DFT results

β-Si3N4, C–C defect pair (CSi–CSi), total spin moment of 1 μB in the +1 charge state and 0 μB in the 0 charge state, with a metastable structure in the +1 charge state by DFT-HSE06 (remark: the pair isn't bound at some charges; such barriers missed their lab check, and real ones can be far lower) -> classical barrier for hole capture at charge state 0 (configuration-coordinate diagram) 0.00 eV, Marcus-theory energy barrier to hole capture, initial charge 0 0.01 eV
indium gallium oxide (amorphous, 1 In per 2 Ga), O atom (bonded to 1 In and 2 Ga at 1.97 to 2.12 Å), defect-free quenched configuration #4 by r2SCAN with semicore states (remark: such values missed their lab check; a learned potential made the glass) -> C_Q(¹⁷O) 5.05 MHz
monoclinic ZrO2, Nb replacing Zr (NbZr), charge 0, spin 1/2, about C1 symmetry, nucleus: O with 3 Zr at 2.16 to 2.28 Å and 1 Nb at 2.17 Å, 2.17 Å from the atom with the most spin by r2SCAN on HSE06 geometries -> ¹⁷O NQCC -1.06 MHz, spin-up minus spin-down electron count in the atom's Voronoi cell 0.032 electrons
a shorted capacitor of tetragonal (P4mm) PbTiO3 (001) between Al(001) electrodes, 16 cation planes thick, ending in TiO2 below and PbO above, fcc Al strained to fit the film, abrupt single-domain model by PBEsol on r2SCAN+rVV10 geometries (remark: not checked against measurements; carriers spilled into the film in r2SCAN+rVV10, so barriers and fields reflect a pinned band edge, not the interface; an electrode reconstructed; sensitive to the k-mesh; such voltages were far off in lab checks, mostly with the wrong sign) -> built-in voltage (Φ_Bn,top − Φ_Bn,bottom)/q at D = 0 0.61 V
hydroxylated α-cristobalite SiO2(101) (single silanols, 4.9 OH/nm²), reaction O-AlEt(OH)* + H2O → O-Al(OH)2* + C2H6 (co-reactant's ligand exchange; following O-H* + AlEt3 → O-AlEt2* + C2H6 and then O-AlEt2* + H2O → O-AlEt(OH)* + C2H6; the grafted Al is bonded to one O and one OH of the surface), 1.63 nm² surface cell by r2SCAN+rVV10 -> highest occupied level of the slab relative to the vacuum level before the reaction -6.40 eV, E_LUMO − E_vac of the slab before reaction -1.46 eV, out-of-plane dipole moment change per cell from the starting surface to the transition state (outward positive) 0.07 e Å
sinoite (Si2N2O), vanadium replacing Si, charge -1, spin 1, about C1 symmetry, nucleus: Si with 1 O at 1.63 Å and 3 N at 1.67 to 1.74 Å, 3.0 Å from the atom with the most spin by DFT-HSE06 -> spin-up minus spin-down electron count in the atom's Voronoi cell 0.008 electrons, s contribution to the site's PAW-sphere spin magnetisation 0.002 electrons, p-projected spin magnetization within the atom's PAW sphere 0.003 electrons, atomic d spin population ρ_d (PAW sphere) 0.001 electrons
N substituting for O near the a-Al2O3/a-InGaZnO4 interface, d = 1.8 Å from interface 2 into a-InGaZnO4, first shell 2 In / 2 Zn by DFT-HSE06 (remark: one site in one model; this method missed its lab check) -> Fermi-contact term A_iso for N-14, atom of highest spin density, q = +4 41.5 MHz
shorted capacitor of polar (Pca21) Hf0.5Zr0.5O2 (001) on Ti-ended TiN(111) and under RuAl(110), 8 cation planes thick, ordered alloy, rock-salt TiN and CsCl-type RuAl strained to fit the film, abrupt single-domain model, polarization counted from cubic fluorite, at the top electrode by LDA on r2SCAN+rVV10 geometries (remark: the same calculation in r2SCAN+rVV10 missed its lab check; includes any change in the interface's bonding) -> electron barrier with polarization pointing away from the electrode minus that with it pointing toward the electrode -0.30 eV
hydroxylated anatase TiO2 (001) facet with 4.7 singly coordinated OH groups per nm², surface O atom (bonded to H and 2 Ti; 0.8 Å below the adsorbate-free surface's top heavy atom) beside intact adsorbed BuPO3H2, at a coverage of 0.78/nm² by PBEsol ΔSCF on r2SCAN+rVV10 geometries (remark: its lab check passed, but had no case like this; the real surface's full reconstruction is left out) -> O 1s core ionization energy (relative to the vacuum level of the surface with no adsorbate, calibrated using one experimental peak) 536.77 eV, O 1s relative binding energy (substrate line set to zero) 1.09 eV
Al(N(CH3)2)2(Cp)* → Al(N(CH3)2)2* + (Cp)* on the Al/Ru-terminated RuAl(110) surface by rev-vdW-DF2 (remark: this method missed its lab check) -> transition-state level on the energy profile, with the gas-phase reactant as zero -3.37 eV
reaction MoCp(CO)2(NO)* + O* → Mo(cyclo[CCHCHCHCH])(CO)2(NO)* + OH* on Mo(110) precovered with 4.6 O per nm², 1.75 nm² surface supercell by r2SCAN+rVV10//rev-vdW-DF2 (remark: the same calculation in rev-vdW-DF2 missed its lab check on clean surfaces' barriers; the barrier may be too high, as the path starts above the reactants' lowest state) -> energy barrier measured from the isolated adsorbed reactants 3.06 eV
monoclinic HfO2 (P21/c), F on O's site next to Zr on Hf's site, charge +1, on the O site with 3 Hf at 2.04 to 2.14 Å by DFT-r2SCAN (remark: such values missed their lab check) -> initial-state O 1s core-level binding energy shift relative to the pristine crystal for an atom 3.2 Å from the defect center (higher value of 2 inequivalent site types at that distance) 0.37 eV, O 1s XPS binding energy shift from the pristine host (initial-state approximation, one atom 3.6 Å away from the defect center) 0.25 eV, O 1s core-electron binding energy shift ΔCEBE referenced to defect-free bulk (initial-state model, mean of 2 atoms at a distance of 3.7 Å from the defect centre) 0.21 eV, O 1s XPS binding energy shift from the pristine host (initial-state approximation, one atom 3.9 Å away from the defect center) 0.25 eV, O 1s XPS binding energy shift from the pristine host (initial-state approximation, one atom 4.1 Å away from the defect center) 0.36 eV, O 1s XPS binding energy shift from the pristine host (initial-state approximation, one atom 4.7 Å away from the defect center) 0.31 eV
a-Al3O3N, one Kr atom by r2SCAN on r2SCAN+rVV10 geometries (remark: not checked against measurements; a learned potential made the glass; in some cells a lower path may be missing, or what the saddle joins is unconfirmed, or the top is approximate, as no saddle converged, or the gas only turns or shifts at the saddle, or one of the path's saddles is unconfirmed, so the barrier may be too low) -> activation energy for permeation, from the gas phase to the top of the easiest path through the glass (median of 5 cells) 7.03 eV, median migration energy E_m of 5 model cells (deepest site to the peak of the lowest-barrier path across the glass) 4.48 eV
α-Al2O3 (R-3c), As replacing O (AsO), M_tot = 0 μ_B at q = +5, M_tot = 1 μ_B at q = +4 by DD-r2SCAN (remark: it has rearranged away from the named sites; an unsure charge correction; such values missed their lab check) -> Franck–Condon relaxation energy in charge state +5 after a vertical transition from charge state +4 1.31 eV, mean number of phonons emitted (Huang–Rhys factor) on relaxing in charge state +5 from the charge +4 geometry 20, effective phonon energy ħΩ in charge state +5, along the +5/+4 configuration coordinate 56 meV, Franck–Condon relaxation energy in charge state +4 after a vertical transition from charge state +5 1.34 eV, mean number of phonons emitted (Huang–Rhys factor) on relaxing in charge state +4 from the charge +5 geometry 20, effective phonon energy ħΩ in charge state +4, along the +5/+4 configuration coordinate 58 meV
indium zinc oxide (amorphous, 1 In per 2 Zn), O atom (bonded to 2 In and 1 Zn at 1.88 to 2.13 Å), defect-free quenched configuration #4 by LAK on r2SCAN geometries (remark: such values missed their lab check; a learned potential made the glass) -> C_Q(¹⁷O) 2.45 MHz
cubic Sc2O3 (Ia-3), Co on Sc's site, on the 8a site with 6 O neighbours at a mean 2.12 Å by DFT-r2SCAN -> local magnetic moment on the Co atom in charge state -1, within its PAW sphere 2.68 μB, local magnetic moment on the Co atom in charge state -2, within its PAW sphere 2.00 μB
product adduct in the gas-phase ligand-exchange reaction of IrF6 with In(CH3)3 to give Ir(CH3)F5 and In(CH3)2F, quartet electronic state by PW6B95-D3(BJ)//ωB97X-D3(BJ) (remark: not checked against measurements; strong spin-orbit coupling is left out) -> enthalpy minus the summed enthalpies of the isolated reactants, all at 298 K -326.4 kJ/mol
bare Ru(0001) surface, band of the symmetric C-H stretch of CH3 bonded to three Ru (one mode per cell) at the reacting site before the step Me* → CH2* + H* (earlier: Me is adsorbed alone), 1.0 nm² supercell by rev-vdW-DF2 (remark: such values missed their lab check in r2SCAN+rVV10) -> vibrational frequency in the harmonic approximation 2698 cm⁻¹
gas-phase oxidative addition Rh(C2H4)(acac) + PH3 → RhH(C2H4)(acac)(PH2), acac: acetylacetonate by ωB97X-D3(BJ) (remark: the bond is only partly broken in the product) -> entropy change of the reaction at 298 K and 1 bar -156.4 J/(mol K), zero-point vibrational energy contribution to the heat of reaction 9.6 kJ/mol
zinc-blende GaAs (F-43m), H–O defect pair (H_i–O_As), charge +2, Cs symmetry, local vibrational mode: the highest of 5, mainly a stretch of O-H by DFT-r2SCAN -> anharmonic fundamental frequency in the independent-mode approximation 3408 cm⁻¹, anharmonic wavenumber of the first overtone 6606 cm⁻¹, anharmonic fundamental wavenumber with deuterium substituted for hydrogen 2521 cm⁻¹, frequency ratio r = ω_H/ω_D including anharmonicity 1.352, percentage change in wavenumber from harmonic to anharmonic -5.4 %
decomposition of Al(CH3)2* to Al(CH3)* + CH3* on the (110) face of CoAl terminated by both aluminum and cobalt and carrying 14.3 Al adatoms per square nanometer, 0.91 nm² surface supercell by rev-vdW-DF2 (remark: this method puts whole depositions too far uphill; an adsorbed state may be short-lived) -> ΔE_rxn (species adsorbed separately) -1.01 eV
diamond (C), O–B defect pair (OC–BC), charge -2, spin 1/2, about C1 symmetry, nucleus: C with 3 C at 1.45 to 1.47 Å, 2.95 Å from the atom with the most spin by DD-PBE0 on HSE06 geometries -> ¹³C isotropic hyperfine parameter a_iso 53.6 MHz, dipolar part of the ¹³C hyperfine interaction, (A∥ − A_iso)/2 16.7 MHz, spin-up minus spin-down electron count in the atom's Voronoi cell 0.137 electrons
aqueous cleavage of the Ti-N bond of Ti(NH2)3-NHTi(NH2)3 (a cluster model of a nitrogen-rich nitride of Ti) by HF2⁻, pathway other than the lowest located, new ligand first coordinates at the metal center, 3 additional waters treated explicitly, 1 molar etchant by ωB97M-V/SMD//B3LYP-D4 (remark: this method missed its lab check; the metal has fewer neighbors than in many solids, so may react far more easily than its film; the metal may hold too few waters; ωB97M-V's barriers on metals are below measured ones; forms with a further bridge, which can be much lower, were left out) -> maximum Gibbs energy rise from the reactants or any minimum to a later transition state at 25 °C 48.7 kJ/mol
HfZrO4 (Pc), Al on Zr's site next to Y on Hf's site, polar orthorhombic phase, Hf and Zr in alternate (001) planes, charge 0, atom: O with 1 O at 1.51 Å, 1 Al at 2.08 Å, 1 Zr at 2.18 Å and 1 Y at 2.39 Å, 2.1 Å from the defect by PBEsol ΔSCF on r2SCAN geometries (remark: such values missed their lab check; less sure, as charge may have moved towards the hole) -> O 1s XPS chemical shift vs. the equivalent site in the defect-free crystal 2.52 eV, O 1s XPS chemical shift vs. the mean of all oxygen sites in the defect-free crystal 2.30 eV
TaSi2 (P6222), Ca migration by the vacancy mechanism, on Si's site, paired with a vacancy of Si by optB86b-vdW on r2SCAN geometries (remark: not checked against measurements; activation energies built on it missed their lab check) -> migration energy along [001] 1.94 eV, upper bound on the barrier to 3D long-range migration, E_m 2.16 eV, E_saddle,max (solute hops) − E_min (solute–vacancy pair) 1.77 eV
attack by two HF(aq) on the SiN_x model cluster Si(NHSiH3)2(NH2)-NH2 with rupture of the Si–N bond, associative reaction path, 1 M etchant as a preformed complex, 3 added explicit waters by r2SCAN-D4/SMD//B3LYP-D4 (remark: this method missed its lab check; the change with temperature is unreliable; ωB97M-V's Si-N barriers are far below those from measured etch rates) -> log10 of the Eyring rate constant per bond (s⁻¹) at 80 °C and 1 M preassociated etchant 7.5
Si0.5Ge0.5(100) surface with OH bound to the Si atom and H to the Ge atom of each dimer, on alternating sides of the row, F atom (in F4S, which has no bond to the surface; bonded to S; accepting an H bond from O; one of 2 alike) of reacted SF6 (split into F4S (with no bond to the surface) and 2 × F (on Si)), at a coverage of 0.82/nm² by PBEsol ΔSCF on r2SCAN+rVV10 geometries (remark: its lab check passed, but had no case like this; one random arrangement of the alloy; other products may be lower; less sure, as electrons probably drifted into a level that the hole pulls down) -> F 1s core ionization energy (relative to the vacuum level of the surface with no adsorbate, calibrated using one experimental peak) 689.97 eV
Hf0.5Zr0.5O2 in the tetragonal P42/nmc structure with Ag replacing 6.25% of the cations, charge-balanced by vacancies on 4.69% of the O sites, σ = 0, single SQS configuration, Hf15Zr15Ag2O61 by DFT-PBEsol (remark: not checked against measurements; the tetragonal cell is distorted, and is tetragonal only on average) -> minimum pseudocubic lattice parameter 5.093 Å, pseudocubic lattice parameter b_pc, with a_pc ≤ b_pc ≤ c_pc 5.095 Å, largest pseudocubic lattice parameter 5.146 Å
a single F adatom on monolayer MoSe2 by transition-state theory on rev-vdW-DF2 with r2SCAN+rVV10's prefactor (remark: the same calculation in r2SCAN+rVV10 missed its lab check on barriers) -> hopping rate per path in the easiest direction at 25 °C 6.4e+09 s⁻¹, hopping rate per path in the easiest direction at 100 °C 2.6e+10 s⁻¹, hopping rate per path in the easiest direction at 250 °C 1.3e+11 s⁻¹, hopping rate per path in the easiest direction at 400 °C 3.3e+11 s⁻¹
a-As2Se3, one HF molecule, static, min.-energy site, 1 cell, d(center–nearest atom) = 2.92 Å in pristine glass, min. contact d(H···Se) = 2.23 Å by r2SCAN+rVV10 (remark: a learned potential made the glass) -> ω_harm of the guest (highest mode, fixed host) 3350 cm⁻¹, 2nd highest harmonic normal-mode frequency of the gas species with the glass network fixed 590 cm⁻¹, 3rd highest harmonic frequency of the guest (host atoms fixed) 560 cm⁻¹, 4th highest harmonic normal-mode frequency of the gas species with the glass network fixed 170 cm⁻¹, 5th highest harmonic normal-mode frequency of the gas species with the glass network fixed 80 cm⁻¹, 6th highest harmonic normal-mode frequency of the gas species with the glass network fixed 50 cm⁻¹
wurtzite-structure GaN containing 4.17 at.% beryllium and 4.17 at.% germanium relative to total cations, zero stress, single Ga44Be2Ge2N48 SQS, lowest-energy unconstrained switching path found, 48 f.u. reversed by DFT-PBEsol (remark: not checked against measurements) -> polarisation switching barrier 110.7 meV per formula unit
wurtzite ZnO (P6_3mc), P replacing O (PO), total spin moment of 0 μB in the +3 charge state and 1 μB in the +2 charge state, with a metastable structure in the +3 charge state by DFT-r2SCAN (remark: the same atoms are lower as another defect; it has rearranged away from the named sites; one charge is never the lowest (negative U); one vibration describes it poorly; from an extrapolated curve; such barriers missed their lab check, and real ones can be far lower) -> classical electron capture barrier at charge +3 from the configuration coordinate diagram 1.06 eV, Marcus barrier for electron capture in charge state +3 0.29 eV, classical barrier for hole capture at charge state +2 (configuration-coordinate diagram) 1.24 eV, Marcus-theory energy barrier to hole capture, initial charge +2 0.08 eV